Crystal; Space group; System; Theory; Mean lateral strain ε_lat [%]
Zr3TaAl2C2; P3m1, No. 156; uniaxially strained by +1.5% along [0001]; r2SCAN; -0.382
LiGaO2; P4/mmm, No. 123; uniaxially strained by -1.6% along [001]; LDA; 0.395
MoP; P6_3/mmc, No. 194; uniaxially strained by -1.5% along [1-100]; PBEsol; 0.388
AgCoO2; R-3m; -0.75% uniaxial strain along [0001]; PBEsol; 0.220
InGa4P4Sb; R3m; +1% uniaxial strain along [0001]; PBEsol; -0.198
TaNbCN; P-6, No. 174; uniaxially strained by +1% along [0001]; PBE; -0.220
γ-MoC; P-6m2; +1% uniaxial strain along [0001]; PBE; -0.185
Li2HfWO6; R3; +3.6% uniaxial strain along [0001]; PBE; -1.004
GaAl3P3As; R3m; +2.4% uniaxial strain along [0001]; LDA; -0.475
AgTaO3; R-3c, No. 167; uniaxially strained by +1.5% along [1-100]; PBEsol; -0.509
YSc2InN4; I4/mmm, No. 139; uniaxially strained by -4.5% along [110]; PBE; 1.040
ordered GaTe0.5Se0.5; P-6m2, No. 187; uniaxially strained by -3% along [1-100]; PBE+D3(BJ); 0.744
MgHg3Zn2S6; P3m1, No. 156; uniaxially strained by -0.75% along [0001]; PBE; 0.257
CuSnF6; R-3; +1% uniaxial strain along [0001]; PBEsol; -0.643
LaCu2Si2; I4/mmm, No. 139; uniaxially strained by +1.5% along [110]; r2SCAN; -0.402
AuCuSn2; P-3m1; -3% uniaxial strain along [1-100]; PBE; 1.211